Compound, Space group, Theory, Mobility of electrons in the photodiode [cm²/(V s)], Mobility of holes in the photodiode [cm²/(V s)]
Ba3CaMg5Bi6, "Cm, no. 8", AMSET (on HSE06's bands), 1507.9, 79.4